DFT results

Q: What does HSE06 give for substitutional indium on the tungsten site (6-fold site) in W5Si3 in C2/c (1 in every 20 substituted)?
A: The D(E) averaged from about 0.4 eV below to about 0.4 eV above E_F is 0.442 states/eV per atom.

Q: What does PBEsol give for half-Heusler IrZrAs in F-43m?
A: The formation enthalpy is -0.92 eV per atom.

Task: estimate the r2SCAN+D4 result for the (100) facet of Be2CaN2 in I4/mcm (film 5.5 angstroms in thickness).
Answer: computed energy gap 2.17 eV

Task: estimate the PBEsol result for Zn4K2SrRb5Ge4 in Cm (large pair separation) (remark: doubtful).
Answer: total magnetization of the cell 0.249 Bohr magnetons and maximum spin magnetic moment on a single atom 0.007 Bohr magnetons

Q: What does r2SCAN+rVV10 give for the (001) facet of pyroxene-type FeGeO3 (film 7.5 angstroms in thickness) (remark: doubtful: the run may have ended in a false, metastable or unconverged electronic or spin state)?
A: The vacuum work function is 4.65 eV.

Q: What does HSE06 give for a neutral Lu-on-La antisite (site 2 of 2) in La2YLu3O9 in P3m1 (60-atom cell)?
A: The computed largest energy gap near the Fermi level is 4.935 eV and the computed energy gap between occupied and unoccupied states is 4.935 eV.

Task: estimate the PBEsol result for substitutional germanium on the arsenic site (site 1 of 3) in ordered Ga0.8Al0.2As in I-4m2 (1 in every 15 substituted).
Answer: energy of substitution 1.47 eV

Q: What does LDA give for the (110) facet of CuY2Mg2 in Ibam (film 11.5 angstroms in thickness)?
A: The D(E) averaged from about 0.2 eV below to about 0.2 eV above E_F is 1.134 states/eV per atom.